According to r2SCAN meta-GGA, Zr at the Σ13 symmetric tilt grain boundary of bcc Mo with boundary plane (431) and tilt axis [1̄11] (area per solute atom of 1.01 nm²) (remark: not checked against measurements) has an energy change on moving the solute from a substitutional site in bulk Mo to the free-surface site where cleavage leaves it of -1.01 eV.